Crystal; Case; Method; Result
gaseous In(CH2Ph)Cl2; name: (benzyl)dichloroindium; ωB97M-V//ωB97X-D3(BJ); "cation energy change on optimisation from the neutral molecule's geometry -0.44 eV; ΔE for anion relaxation from the neutral equilibrium structure -1.37 eV"
gaseous Co(MeCp)2; name: bis(methylcyclopentadienyl)cobalt; ωB97M-V//ωB97X-D3(BJ); "cation energy change on optimisation from the neutral molecule's geometry -0.31 eV; ΔE for anion relaxation from the neutral equilibrium structure -0.42 eV"
gaseous Cu(OtBu); name: (tert-butoxo)copper; ωB97M-V//ωB97X-D3(BJ); "cation energy change on optimisation from the neutral molecule's geometry -0.17 eV; ΔE for anion relaxation from the neutral equilibrium structure -0.06 eV"
gaseous Mn(MeCp)(CO); name: carbonyl(methylcyclopentadienyl)manganese; ωB97M-V//ωB97X-D3(BJ); cation energy change on optimisation from the neutral molecule's geometry -0.46 eV
gaseous Rh(acac)(CO); name: (acetylacetonato)(carbonyl)rhodium; ωB97M-V//ωB97X-D3(BJ); "cation energy change on optimisation from the neutral molecule's geometry -0.22 eV; ΔE for anion relaxation from the neutral equilibrium structure -0.47 eV"
gaseous AlMe2(OtBu); name: (tert-butoxo)dimethylaluminium; ωB97M-V//ωB97X-D3(BJ); cation energy change on optimisation from the neutral molecule's geometry -0.54 eV
gaseous Zr(MeCp)2; name: bis(methylcyclopentadienyl)zirconium; ωB97M-V//ωB97X-D3(BJ); "cation energy change on optimisation from the neutral molecule's geometry -0.13 eV; ΔE for anion relaxation from the neutral equilibrium structure -0.03 eV"
gaseous PPhCl2; name: dichloro(phenyl)phosphine; ωB97M-V//ωB97X-D3(BJ); "cation energy change on optimisation from the neutral molecule's geometry -0.84 eV; ΔE for anion relaxation from the neutral equilibrium structure -0.96 eV"
gaseous TaF4(NHMe); name: tetrafluoro(methylamido)tantalum; ωB97M-V//ωB97X-D3(BJ); "cation energy change on optimisation from the neutral molecule's geometry -1.05 eV; ΔE for anion relaxation from the neutral equilibrium structure -0.46 eV"
gaseous AsH(NMe2); name: (dimethylamido)hydridoarsenic; ωB97M-V//ωB97X-D3(BJ); "cation energy change on optimisation from the neutral molecule's geometry -0.23 eV; ΔE for anion relaxation from the neutral equilibrium structure -0.51 eV"
gaseous ZrH4; name: zirconium tetrahydride; ωB97M-V//ωB97X-D3(BJ); "positive-ion energy change on relaxing from the neutral's geometry (ion undergoes rearrangement) -2.91 eV; ΔE for anion relaxation from the neutral equilibrium structure -0.18 eV"
gaseous GeH2(OMe)2; name: dimethoxygermane; ωB97M-V//ωB97X-D3(BJ); cation energy change on optimisation from the neutral molecule's geometry -0.70 eV